- Ga6In6S6SeTe5 in P31m: PBE+D3(BJ) excess enthalpy over a mechanical mixture of P-6m2 InGaSSe and P-6m2 InGaSTe -0.160 meV/atom